Simulation summary

| compound | space group | system | functional | calculated energy band gap [eV] |
|---|---|---|---|---|
| orthorhombic Bi14O14(TeO3)4Te3 | No. 42 | - | HSE06 | 0.81 |
| trigonal Sb3AsSe5S | No. 156 | - | HSE06 with spin-orbit coupling | 0.37 |
| Be2Ti3O8 | C2/m | - | r2SCANh | 2.89 |
| tetragonal Be5PdTe6 | No. 131 | - | r2SCAN | 0.92 |
| orthorhombic BeCdAs4 | No. 22 | - | HSE06 | 1.49 |
| Sr3NiO4 | I4/mmm | start: r²SCAN | GW (G₀W₀@r2SCAN) | 3.48 |
| orthorhombic Sc2PoS2 | No. 71 | - | HSE06 | 1.05 |
| trigonal Th2Pa2O9 | No. 164 | - | HSE06 | 4.66 |